[ωB97M-V with measured sublimation enthalpies and rev-vdW-DF2's formation energy of the solid] reaction Sc(Me-amd)3(g) + SiH3Cl(g) → ScSi(s) + 3 C2H4(g) + 6 HCN(g) + 11/2 H2(g) + HCl(g), Me-amd: N,N'-dimethylacetamidinate (remark: this method missed its lab check): Δ_rH(298 K) = 13.01 eV
[ωB97M-V with measured sublimation enthalpies and rev-vdW-DF2's formation energy of the solid] the reaction 5 Mo(CO)6(g) + 3/2 Si2Cl6(g) + 9/2 H2(g) → Mo5Si3(s) + 30 CO(g) + 9 HCl(g) (remark: this method missed its lab check): Δ_rH(298 K) = 14.28 eV
[ωB97M(2) with measured sublimation enthalpies] the reaction Co(EtCp)2(g) + 4 chd(g) → Co(s) + 19/3 C6H6(g) + 6 H2(g), chd: 1,3-cyclohexadiene (remark: the same calculation in ωB97M-V missed its lab check): Δ_rH(298 K) = 0.52 eV
[ωB97M-V with measured sublimation enthalpies and rev-vdW-DF2's formation energy of the solid] reaction MoH2Cp2(g) + 3 SiH2I2(g) → MoSi2(s) + SiI2(g) + 5 C2H2(g) + 2 H2(g) + 4 HI(g) (remark: this method missed its lab check): Δ_rH(298 K) = 11.38 eV
[ωB97M(2) with measured sublimation enthalpies and rev-vdW-DF2's formation energy of the solid] conversion of TiF4(g) + 6 SiH3Cl(g) into TiSi2(s) + SiF4(g) + 3 SiCl2(g) + 9 H2(g) (remark: the same calculation in ωB97M-V missed its lab check): Δ_rH(298 K) = 2.09 eV
[CCSD(T) with measured sublimation enthalpies] the reaction 5/3 AlH3(N(CH3)3)(g) + WCl5(g) → W(s) + 5/3 AlCl3(g) + 5/3 N(CH3)3(g) + 5/2 H2(g): Δ_rH(298 K) = -5.17 eV
[ωB97M-V with measured sublimation enthalpies] reaction Ir(hfac)(CO)2(g) + 1/2 Si2H6(g) → Ir(s) + SiH3OC(CF3)(CHC(CF3)(O))(g) + 2 CO(g), hfac: hexafluoroacetylacetonate (remark: this method missed its lab check): Δ_rH(298 K) = -0.03 eV
[ωB97M-V with measured sublimation enthalpies and rev-vdW-DF2's formation energy of the solid] the reaction Cu(acac)2(g) + 3/2 [AlCl3]2(g) + 5/2 H2(g) → CuAl(s) + 2 Al(acac)Cl2(g) + 5 HCl(g), acac: acetylacetonate (remark: this method missed its lab check): Δ_rH(298 K) = 1.12 eV
[CCSD(T) with measured sublimation enthalpies] reaction Ru(tmm)(CO)3(g) + 6 O2(g) → Ru(s) + 5 CO2(g) + 2 CO(g) + 3 H2O(g), tmm: trimethylenemethane: Δ_rH(298 K) = -25.98 eV
[ωB97M-V with measured sublimation enthalpies] the reaction Cu(hfac)(vtms)(g) + 18/5 H2O(g) → Cu(s) + vtms(g) + 14/5 CO2(g) + 11/10 C2H2(g) + 6 HF(g), hfac: hexafluoroacetylacetonate, vtms: vinyltrimethylsilane, SiC5H12 (remark: this method missed its lab check): Δ_rH(298 K) = 0.39 eV
[CCSD(T) with measured sublimation enthalpies] reaction Rh(hfac)(CO)2(g) + 17/2 H2(g) → Rh(s) + 4 CO(g) + 3 CH4(g) + 6 HF(g), hfac: hexafluoroacetylacetonate: Δ_rH(298 K) = -4.70 eV
[ωB97M(2) with measured sublimation enthalpies and rev-vdW-DF2's formation energy of the solid] the reaction NiCp(NO)(g) + 2 SiH3N(CH3)2(g) → NiSi2(s) + 3/5 CpH(g) + C2H2(g) + 3 HCN(g) + CO(g) + 36/5 H2(g) (remark: the same calculation in ωB97M-V missed its lab check): Δ_rH(298 K) = 5.01 eV